Simulation summary

Within r²SCAN+rVV10, Pt<sub>3</sub>CdO<sub>6</sub> (Cmmm) is found to have a crystallographic density D<sub>x</sub> of 11.33 g cm⁻³, a ΔE vs. competing phases of -70 meV per atom and a cohesive energy (E<sub>coh</sub>) of 4.56 eV per atom.